RPBE//r²SCAN+rVV10 predicts that the reaction InMe3 → InMe2* + Me* (dissociative adsorption) on clean Mo(110) (A = 1.12 nm² per surface cell) (remark: not checked against measurements) has an energy change from the separated reactants to the product, at the best site located of -1.52 eV. optB88-vdW//rev-vdW-DF2 predicts that the dissociation of adsorbed CHC(O)O into adsorbed CC(O)O and H on Ru(10-15) (remark: not checked against measurements) has a reaction energy relative to isolated adsorbed species, without coadsorbate interactions of -0.59 eV.